With SevenNet-0 (machine-learned potential), we obtain for NbZrPt2S8 (C2/m) (remark: doubtful: it includes the strain energy of another functional's geometry) a formation energy per atom of -0.8 eV atom⁻¹.
Calculations on RbUO3Cl (P21/m) with DFT-LDA (remark: doubtful: it includes the strain energy of another functional's geometry) yield a formation energy per atom of -2.9 eV atom⁻¹.